Computed values

According to scalar-relativistic r2SCAN, a two-atom system of uncharged Ne and Hg in free space (lowest electronic state located, positive if the negative end points away from Hg) has a dipole moment (2 Å apart) of -1.88 D, a dipole moment (2.2 Å apart) of -1.29 D, a dipole moment (2.4 Å apart) of -0.86 D, a dipole moment (2.6 Å apart) of -0.56 D, a dipole moment (2.8 Å apart) of -0.35 D and a dipole moment (3 Å apart) of -0.21 D. According to r²SCAN, an O atom (bonded to 1 In, 1 Ga and 1 Zn; 2.96 Å from the defect) at an O vacancy holding one H (charge +1; as H on metal; the missing O was bonded to 2 In and 2 Zn; nearest metals Zn at 2.0 Å, In at 2.2 Å, In at 2.2 Å, Zn at 2.5 Å and Zn at 3.5 Å) in amorphous 2:1:1 indium-gallium-zinc oxide (remark: such values missed their lab check; a learned potential made the glass) has a quadrupole coupling C_Q of ¹⁷O of 3.50 MHz and a field-gradient asymmetry η of 0.57. According to HSE06-D3(BJ)//r2SCAN+rVV10, the etch step (*Si)2SiF2 + F(g) → (*Si)SiF3 + *Si• (F• breaking the Si-Si back bond; once the site has reacted with 1 HF) on Si(111), with one H on each top Si atom (1.15 nm² cell) (remark: not checked against measurements; the path was followed in a higher electronic state) has a reaction energy (from the separated reactants to the product) of -3.88 eV. At the HSE level, a Si3≡Si• dangling bond near the SiO2/Si(001) interface (EF at VBM(Si), relative to H2 molecules, site 0.8 Å into Si from interface 2) (remark: one site in one model; not checked against measurements) shows a formation energy from the H-passivated site (charge +1) of 1.26 eV, a formation energy from the H-passivated site (charge 0) of 1.15 eV and a formation energy from the H-passivated site (charge -1) of 1.97 eV.